DFT results

Ca2IrNi (No. 160) (in the Sr2IrNi lattice) was studied in r2SCAN+D3(BJ), where its DOS near EF (about ±0.2 eV) equals 1.046 states/eV per atom and its average Fermi velocity equals 2.305 10⁵ m/s.